Simulation summary

ordered Zr0.75Ti0.25Si (Pm, no. 6) by r²SCAN → lattice parameter a 5.249 Å, cell length b 3.752 Å, lattice parameter c 6.903 Å
InAlAsSb (R3m) by GGA-PBE → lattice parameter a 4.396 Å, lattice parameter c 21.41 Å